| formula | symmetry | method | calculated bandgap [eV] |
|---|---|---|---|
| CuScOS | R-3m | HSE06 | 2.3 |
| CsPbYBr6 | P312 | HSE06 | 4.8 |
| BaSr2CaAu | P4/mmm | r²SCAN | 0.0 |
| C5H5N3O4 | P21/c | HSE06 | 4.0 |